Simulation summary

r2SCAN with semicore states predicts that an O atom (bonded to 2 In and 1 Zn at 1.86 to 2.10 Å) in low-density a-InGaZnO4 model with ρ = 5.53 g·cm⁻³ (defect-free, quenched sample 5) (remark: such values missed their lab check; a learned potential made the glass) has a ¹⁷O quadrupole coupling C_Q (eQV_zz/h) of 4.59 MHz.